[GFN1-xTB (tight binding)] Ge5Si7 [P3m1], neutral Ge-on-Si antisite (site 2 of 7), 36-atom simulation cell: calculated gap between filled and empty levels = 0.188 eV
[SevenNet-l3i5 (machine-learned potential)] Ni2PtSi6 (11-20) surface [P-3m1], 5.9-Å-thick slab: surface energy = 1.2 J/m2
[RPBE] Be3ZnSTe3 [R3m]: hole mass (harmonic mean over directions) = 0.311 m_e
[PBEsol] MgO2Sn, two-dimensional crystal (remark: doubtful): electron affinity = 3.0 eV
[PBEsol] W3MoO12 [P4mm], N substituting for O (site 5 of 6), 8.33% N: net spin moment of the cell = 0.926 μB
[MACE-MPA-0 (machine-learned potential)] Li2OS [P63mc]: highest zone-centre vibration of the computed cell = 718.0 cm⁻¹
[PBEsol] Ag2Pd (100) surface [C2/m], 16.9-Å-thick slab: surface energy = 1.6 J/m2
[r2SCAN+D3(BJ)-ATM] Br5ClF6Ti3 [C2]: mean electron mass = 1.50 m_e
[LDA] MoS2Te2V [P-6m2]: density of states within about 0.4 eV of the Fermi level = 0.547 states/eV per atom, spin polarisation near the Fermi level = -7.90 %, largest spin moment on one atom = 0.338 μB
[EAM (force field)] TiMo2 [Fmmm], (001) surface, 6.6 Å film: surface energy = 2.3 J/m2
[PBE] CuPt-ordered AsIn2P (11-20) surface, 6.3-Å-thick slab: ionization energy = 5.0 eV
[SevenNet-0+D3(BJ) (machine-learned potential)] AsCa4OSb (100) surface [I4mm], 11.4-Å-thick slab: surface energy = 0.9 J/m2
[WC] tungsten trioxide [P-421m], N substituting for O (next to 1 W), N doping level: 8.33%: net spin moment of the cell = 1 μB, largest spin moment on one atom = 0.575 μB
[PBEsol] α′-CoFe (110) surface, 5.9-Å-thick slab: mean distance to the nearest neighbour = 2.388 Å, distance between the film's outermost nuclei = 3.982 Å, shortest distance between two atoms = 2.350 Å
[PBEsol] YSe [I4/mmm], neutral Y vacancy, under -2% of biaxial strain in the (001) plane, 32-atom cell, Y-rich: defect formation energy = 0.8 eV
[PET-OMAD-S (machine-learned potential)] Sc2ZnPb [P4/mmm], (110) surface, 4.9 Å film: surface energy = 0.9 J/m2
[PBEsol] Ge2Si4W3 (110) surface [C2/m], 7.6-Å-thick slab: work function = 4.4 eV
[r2SCAN] AsBr3Cl2Mg4 [P-62m], Cu substituting for Mg (next to 2 As and 3 Br), Cu doping level: 6.25% (remark: doubtful): net spin moment of the cell = 1.002 μB
[LDA] AsGa2N, (11-20)-oriented film, thickness: approx. 7 Å, indexing: ordered cell: electron affinity = 4.6 eV
[PBE] zirconium nitride (10-10) surface [P63/mmc], 11.1-Å-thick slab: density of states within about 0.2 eV of the Fermi level = 0.386 states/eV per atom
[LDA] MoS2Se2W [P-6m2], Sb substituting for W, 1 in every 4 substituted (remark: doubtful: it includes the strain energy of another functional's geometry): substitution energy = 5.0 eV
[PBEsol] GdRbS2 (11-20) surface [R-3m], 6.1-Å-thick slab: net moment = 1.8 μB/atom
[PBE] SrAg2 [Imma], (110) surface, 6.2 Å film: mean distance to the nearest neighbour = 2.956 Å, distance between the film's outermost nuclei = 5.446 Å, shortest distance between two atoms = 2.813 Å
[vdW-DF] In2Al3As5 [C2]: mean electron mass = 0.05 m_e
[PBE] Ga4NP3 [P-4m2], neutral P interstitial, 32-atom cell, from the pure elements: defect formation energy = 1.2 eV
[PBE+D3(BJ)] HfTiS2Se2 [Pm]: energy of formation = -1.4 eV/atom
[PET-OMat-S (machine-learned potential)] zirconium ruthenium phosphide [Pnma]: energy of formation = -1.1 eV/atom
[PBEsol] NbWMo [P3m1], (11-20) surface, 4.5 Å film: calculated band gap = 0.0 eV
[PBE] CdCu2La2 [Cmmm]: lattice constant a = 4.330 Å, lattice constant b = 14.82 Å, lattice constant c = 3.853 Å, density = 6.951 g/cm³, mean distance to the nearest neighbour = 2.862 Å, shortest distance between two atoms = 2.568 Å
[vdW-DF-cx] antimony trisulfide [C2/m], P substituting for S (3-fold site), 1 in every 18 substituted: calculated widest gap near the Fermi level = 0.557 eV, calculated gap between filled and empty levels = 0.000 eV; vs measured: undoped Sb2S3 (orthorhombic, Pnma): band gap 1.7 eV (300 K)
[r2SCAN] C2TaV [R-3m], Pb substituting for Ta, 1 in every 7 substituted: density of states within about 0.4 eV of the Fermi level = 0.406 states/eV per atom
[PBEsol] Mg2O6SiTi [R3], neutral Mg-on-Ti antisite, 40-atom simulation cell: mean outward shift of the defect site's first shell of neighbours = 0.083 Å, largest shift of a host atom = 0.108 Å